- Pb3SnSSe3 [Cm, no. 8]: r2SCAN meta-GGA effective mass of electrons 0.20 mₑ
- Pb5Se5S [C2/m]: PET-MAD-S 1.6 (machine-learned potential) elastic Debye temperature θ_D 167.1 K
- TiV2Mo [F-43m, no. 216], (110) surface plane, 6.5 Å film: HSE06 hybrid DFT density of states within about 0.2 eV of the Fermi energy 0.882 states/eV per atom
- Sc8AgGa2 [C2/m]: r2SCAN meta-GGA density of states within about 0.4 eV of the Fermi energy 1.119 states/eV per atom, G_Hill 25.54 GPa, Hill Young's modulus E_H 67.95 GPa, ν_VRH 0.330, aggregate compressional wave velocity V_P 4.926 km/s, transverse sound velocity v_t of the polycrystalline aggregate 2.479 km/s